Crystal & Space group & Case & Functional & Remark & Result & lab value \\
\hline
I4_1md TaAs(101)/P6_3mc GaN(10-10), fit 2 & - & - & r2SCAN+rVV10 & this method failed a lab check: work of separation & work of separation 1.79 J m-2 & - \\
F-43m ZnS(110) on Ia-3 Dy2O3(110) & - & - & r2SCAN+rVV10 with HSE06 band edges & 4f levels left out & valence band offset (ZnS relative to Dy2O3) 1.70 eV; conduction band offset (ZnS relative to Dy2O3) -0.388 eV & - \\
I222 Ag2BaSnS4(001)/P4_2/mnm MnF2(110) & - & - & r2SCAN+rVV10 with HSE06 band edges & - & valence band offset (Ag2BaSnS4 relative to MnF2) 1.89 eV; conduction band offset (Ag2BaSnS4 relative to MnF2) -1.60 eV & - \\
P63/mmc Ti(0001) on Fm-3m LiI(100), fit 2 & - & - & r2SCAN+rVV10 with HSE06 band edges & this method failed a lab check: a barrier's change between two metals on one substrate & E_c − E_F at the interface 1.02 eV; E_F − E_v at the interface 3.95 eV & - \\
Pm-3m CsCl(110)/Ia-3 La2O3(110) & - & - & r2SCAN+rVV10 with HSE06 band edges & - & valence band offset (CsCl relative to La2O3) -1.07 eV; conduction band offset (CsCl relative to La2O3) 0.608 eV & - \\
F-43m ZnSe(100)/F-43m GaAs(100), fit 2 & - & - & r2SCAN+rVV10 with HSE06 band edges & - & valence band offset (ZnSe relative to GaAs) -0.611 eV; conduction band offset (ZnSe relative to GaAs) 0.425 eV & the interface of GaAs with ZnSe: valence band offset = 1 eV (GaAs's edge is the higher, approximate), conduction band offset = 0.05 eV (in size, crystalline ZnSe on GaAs(100), photoemission) \\
Zr12O13 & C2 & - & r²SCAN & - & average volume per atom 12.6 Å³/atom & - \\
P2_1/m V2O5(001)/P6_3mc InN(0001)A & - & - & r2SCAN+rVV10 with HSE06 band edges & - & valence band offset (V2O5 relative to InN) -1.10 eV; conduction band offset (V2O5 relative to InN) 1.05 eV & - \\
P6_3mc AlN(0001)A contacted by P6_3/mmc Cd(0001), fit 3 & - & - & r2SCAN+rVV10 with HSE06 band edges & this method failed a lab check: a barrier's change between two metals on one substrate & E_c − E_F at the interface 2.99 eV; E_F − E_v at the interface 2.65 eV & - \\
F-43m ZnS(110)/R-3 Y6WO12(10-11), fit 2 & - & - & r2SCAN+rVV10 & - & work of separation 1.10 J m-2; shortest distance across the interface 1.89 Å; interface dipole Δ 2.42 eV & - \\
Fm-3m Al(110) on P-4m2 Ga2AsP(100) [zincblende (110)] & - & - & r2SCAN+rVV10 & this method failed a lab check: work of separation & work of separation 1.24 J m-2 & - \\
KTa0.5Sb0.5O3/AgTaO3 on NdScO3(001) & - & - & a dielectric-dependent hybrid + SOC & - & valence band offset (KTa0.5Sb0.5O3 relative to AgTaO3) -0.966 eV; calculated bandgap of KTa0.5Sb0.5O3 4.75 eV; calculated bandgap of AgTaO3 3.19 eV & - \\
GaP(110)/Ba interface & - & - & r²SCAN & - & interfacial energy -1.88 J m-2 & - \\
Ti3P & Pnma & (021) surface & PBEsol & - & surface energy 2.39 J m-2 & - \\
Ag(110) contact to single-layer SnS2 & - & - & r2SCAN+rVV10 with HSE06 band edges & this method failed a lab check: a barrier's change between two contacts, against spectra & E_c − E_F at the interface 0.131 eV; E_F − E_v at the interface 2.33 eV & - \\
F-43m ZnTe(110) contacted by I4/m Ti5Te4(100) & - & - & r2SCAN+rVV10 with HSE06 band edges & this method failed a lab check: a barrier's change between two metals on one substrate & E_c − E_F at the interface 0.436 eV; E_F − E_v at the interface 1.60 eV & - \\
Fm-3m KH(100)/I4/mmm Sr2TiO4(001), fit 2 & - & - & r2SCAN+rVV10 & - & work of separation 0.641 J m-2; shortest distance across the interface 2.57 Å; interface dipole Δ -0.685 eV & - \\
Pnma ZrPtGe(100)/Fm-3m CaO(100) & - & - & r2SCAN+rVV10 & - & shortest distance across the interface 2.14 Å; interface dipole Δ 3.02 eV & - \\
(410)-oriented ScRh4Si2 surface & Pnma & - & r²SCAN & - & surface energy 1.93 J m-2 & - \\
F-43m InSb(111)A on P41212 TeO2(100), fit 2 & - & - & r2SCAN+rVV10 with HSE06 band edges & - & valence band offset (InSb relative to TeO2) 2.61 eV; conduction band offset (InSb relative to TeO2) -1.42 eV & - \\
P4_2/mnm ZnSb2O6(101) contacted by Pnnm NiSb2(110), fit 2 & - & - & r2SCAN+rVV10 with HSE06 band edges & this method failed a lab check: a barrier's change between two metals on one substrate & E_c − E_F at the interface -0.0435 eV; E_F − E_v at the interface 2.86 eV & - \\
ordered ZnTe0.125Se0.25S0.625 & P-42m & - & r²SCAN & - & formation energy per atom -0.87 eV atom⁻¹ & - \\
P63/mmc BN(0001) on P-4m2 AlInAs2(100) [zincblende (110)] & - & - & r2SCAN+rVV10 with HSE06 band edges & - & valence band offset (BN relative to AlInAs2) -1.33 eV; conduction band offset (BN relative to AlInAs2) 2.78 eV & - \\
P6_3mc GaN(11-20)/Pmc2_1 AlInN2(100) [wurtzite (11-20)], fit 3 & - & - & r2SCAN+rVV10 with HSE06 band edges & - & valence band offset (GaN relative to AlInN2) 0.0370 eV; conduction band offset (GaN relative to AlInN2) 0.721 eV & - \\
a-SiO2/a-HfO2 interface with Al–Y oxide interlayer (cation ratio 50:50) & - & - & r²SCAN & a learned potential made the glass & V_t shift -0.181 V; added thickness 2.25 Å; energy difference ΔE per cation relative to the parent oxide crystal 0.143 eV & - \\
P6_3/mmc Cr2AlC(0001)/P6_3/mmc InSe(0001) & - & - & r2SCAN+rVV10 & this method failed a lab check: work of separation & work of separation 1.73 J m-2 & - \\
Ti2Si & P6_222 & - & r²SCAN & - & formation energy per atom -0.69 eV atom⁻¹ & - \\
P4/nmm BiOCl(001)/I4/mcm Ba3TiS5(001) & - & - & r2SCAN+rVV10 & - & work of separation 0.575 J m-2; shortest distance across the interface 2.40 Å; interface dipole Δ 2.34 eV & - \\
Fm-3m LaS(100)/Fm-3m TaC(100) & - & - & r2SCAN+rVV10 & - & work of separation 1.27 J m-2; shortest distance across the interface 2.67 Å; work function of LaS minus that of TaC -1.71 eV & - \\
a-Sr2Ta2O7/4H-SiC interface & - & - & r²SCAN & a learned potential made the glass & dielectric layer mass density 5.97 g/cm^3; electronic dielectric constant of the gate insulator 3.29 & - \\
P4_2/mnm GeO2(101) contacted by P4_2/mnm RuO2(101) & - & - & r2SCAN+rVV10 with HSE06 band edges & this method failed a lab check: a barrier's change between two metals on one substrate & E_c − E_F at the interface 1.82 eV; E_F − E_v at the interface 1.93 eV & - \\
Fm-3m LiCl(100)/P-43m Cu3VSe4(100) & - & - & r2SCAN+rVV10 with HSE06 band edges & - & valence band offset (LiCl relative to Cu3VSe4) -2.94 eV; conduction band offset (LiCl relative to Cu3VSe4) 3.25 eV & - \\